DFT results

[r2SCAN] TaNi₅ (C2/m): average nearest-neighbor distance at the 12-coordinate Ni site = 2.530 angstrom
[r2SCAN] Ta₂Ru₂NiCo₃ (C2/m): average nearest-neighbor distance at the 12-coordinate Ni site = 2.625 angstrom